First-principles data

At the r²SCAN+rVV10 level, a C atom (in C3CoNO4; bonded to O and Co) of reacted Co(CO)3(NO) (split into C2CoNO3 (on Ir) and CO (on Ir and O)) on Ir(111)-(2×2) with 0.25 ML of O in fcc sites (surface concentration Γ = 0.98 nm⁻²) (remark: other products may be lower) shows a carbon–oxygen bond length of 1.13 Å, a carbon–cobalt bond length of 1.77 Å and a height above the topmost non-hydrogen atom of the adsorbate-free surface of 3.0 Å.

According to r2SCAN, C on O's site in HfO2 (space group Pca21) (charge +1, at a 4-fold site of O, C1 symmetry) has a carbon–oxygen bond distance in the defect center of 1.458 Å and a total spin moment m_spin of 1 μ_B.

According to r²SCAN+rVV10, a C atom (in CO; bonded to O, and to O and C of the surface) of reacted CO (turned into C2H3O (with CH3 from the slab, on O)) on (101) facet of SiO2 in the α-cristobalite phase capped with 4.9 OCH3 per nm² (surface concentration Γ = 0.61 nm⁻²) (remark: other products may be lower) has a carbon–oxygen bond length of 1.20 Å, a C–O bond length to the surface of 1.36 Å, a distance from C to the surface C atom it is bonded to of 1.50 Å and a height above the topmost non-hydrogen atom of the adsorbate-free surface of 0.0 Å.

At the r²SCAN+rVV10 level, a C atom (bonded to O and Co, and to N of the surface) of intact adsorbed CoCp(CO)2 on bare (10-10) face of GaN (surface concentration Γ = 1.01 nm⁻²) shows a carbon–oxygen bond length of 1.26 Å, a carbon–cobalt bond length of 1.93 Å, a C–N bond length to the surface of 1.38 Å and a height above the topmost non-hydrogen atom of the adsorbate-free surface of 1.2 Å.